First-principles data

## Hf2MoS4Se4Ta in No. 12
vdW-DF results
remark: not the ground state; doubtful: it includes the strain energy of another functional's geometry
heat of formation: -1.1 eV/atom